First-principles data

With DFT-PBEsol, we obtain for the band of the O-H stretch of hydrogen-bonded OH bonded to Si (one mode per cell) at the reacting site before the step O-H* + O-Hf(NEtMe)3* → (O)2Hf(NEtMe)2* + HNEtMe (earlier: Hf(NEtMe)4 binds at O-H and loses NEtMe as HNEtMe) on a-SiO2 with 4.1 surface OH sites per nm² (simulation cell of 1.5 nm²) (remark: not checked against measurements; one small patch, and a learned potential made the glass; rough, from few k-points) an IR intensity per cell summed over both in-plane directions of 1700 km/mol.